Calculated properties

$\mathrm{Mg_{In}}$ (next to 3 P and 1 Sb) in monoclinic In$_3$Al$_3$P$_5$Sb (Pm) (1 out of 6) was studied in DFT-HSE06, where its computed gap between filled and empty levels equals 0.000 eV.
Within AM05, the (10-10) surface of HfRuGa (P-62m) (12.1 Å film) (remark: doubtful: it includes the strain energy of another functional's geometry) is found to have a surface energy of 2.58 J/m2.
orthorhombic WRh$_5$ (Amm2) was studied in DFT-r2SCAN, where its density of states within about 0.2 eV of the Fermi level equals 0.968 states/eV per atom.
Within DFT-HSE06, $\mathrm{Sb_{Ca}}^{0}$ in tetragonal Ca$_4$InSb (P4/mmm) (24-atom supercell) is found to have a density of states within about 0.4 eV of the Fermi level of 0.316 states/eV per atom.
Within PBEsol+DMFT, a (100)-oriented surface of orthorhombic VOF (Pnma) (10.5 Å thin film) is found to have a largest lasting moment of a d shell in the paramagnet of 1.971 μB and a largest instantaneous moment of a d shell of 2.143 μB.
A sheet of WMoTe$_3$Se was studied in DFT-PBEsol (remark: doubtful), where its ionization energy equals 4.79 eV.
A (110)-oriented surface of orthorhombic SrSnO$_3$ (Cmcm) (6.1 Å thin film) was studied in rigid-ion Morse (force field), where its surface energy equals 1.50 J/m2.
A (11-20) film of MgScIr$_2$Ga$_2$ (thickness ≈ 9 Å, Al substituted for the outermost Ga) was studied in DFT-PBEsol (remark: doubtful), where its density of states within about 0.2 eV of the Fermi level equals 0.396 states/eV per atom.
Within DFT-PBEsol, Sc4RhPdGa2 (R-3m) is found to have a density of states within about 0.4 eV of the Fermi level of 0.649 states/eV per atom.
Within SevenNet-0 (machine-learned potential), Cs2Rb3CuSb2 (R3m) is found to have a volume of 42.4 Å³/atom.
triclinic Ir$_4$P$_3$N$_5$ (P1) was studied in DFT-PBEsol, where its volume equals 11.2 Å³/atom.
A (100)-oriented surface of tetragonal AgCuSn (I4/mmm) (4.1 Å thin film) was studied in DFT-PBEsol, where its surface energy equals 0.92 J/m2.